DFT results

According to r2SCAN meta-GGA, orthorhombic vanadium pentoxide (Pmmn, No. 59) (biaxially strained by +3% in the (100) plane, cell otherwise fixed) has a lowest Γ-point phonon frequency excluding acoustic modes (imaginary reported as negative) of 71.67 cm⁻¹, a one-third of the trace of the high-frequency dielectric tensor of 4.815 and an orientationally averaged refractive index in the long-wavelength limit of 2.194. As measured, unstrained V2O5 (Pmmn) has an electronic permittivity of 4 and a refractive index of 2.42.
According to SevenNet-l3i5 (machine-learned potential), Al2GeS (I-42d, No. 122) has a formation energy of -0.37 eV atom⁻¹.
According to DFT (PBEsol), CaMg3H4P4 (P2, No. 3) has an electron band mass of 0.47 m₀.
According to r²SCAN+D4, Rb2SeCl4I2 (I4/m, No. 87) has a lowest Γ-point phonon frequency excluding acoustic modes (imaginary reported as negative) of 16.71 cm⁻¹, a one-third of the trace of the high-frequency dielectric tensor of 4.233, an orientationally averaged refractive index in the long-wavelength limit of 2.057 and a double refraction (ne − no) of 0.379.